Compound  Symmetry  Theory  Remark  Static permittivity
Li4Ta7Nb5O32  P1, no. 1  PBEsol  -  31.5
CsRb2Au3As2  R-3m, no. 166  PBEsol  doubtful  13.7
MgHgTe2  I-42d, no. 122  N12  doubtful  14.1
HfTiNi2Si2  P-4m2, no. 115  PBEsol  doubtful  26.4
Cs2CaZn2Se2S2  C2/m  PBEsol  -  10.5
Li5AgI6  P31m, no. 157  PBEsol  -  5.2
Cd2Al3InO8  R-3m, no. 166  PBEsol  -  10.4
K5RbBr6  Cm, no. 8  r2SCAN+D4  -  4.8